Simulation summary

We ran r2SCAN on Cu4AuAg [C2/m] (superlattice period 2 + 2) and found that its density is 11.43 g/cm³, its mean distance to the nearest neighbour is 2.605 Å, its lattice constant a is 11.57 Å, its lattice constant b is 3.678 Å, its lattice constant c is 7.632 Å and its β of the conventional cell is 90.02 °. When Ti4GaCuZn6 [P2/m] (1 + 1 superlattice) is calculated with r2SCAN, the density is 6.768 g/cm³, the mean distance to the nearest neighbour is 2.610 Å, the lattice constant a is 4.999 Å, the lattice constant b is 4.986 Å, the lattice constant c is 7.058 Å and the β of the conventional cell is 90.36 °.